According to r2SCAN, UOTe (P4/nmm) has a states at the Fermi level per eV per atom of its element (U 6d) of 0.057, a states at the Fermi level per eV per atom of its element (U 5f) of 0.33, a states at the Fermi level per eV per atom of its element (O 2p) of 0.026, a states at the Fermi level per eV per atom of its element (Te 5s) of 0.013 and a states at the Fermi level per eV per atom of its element (Te 5p) of 0.25.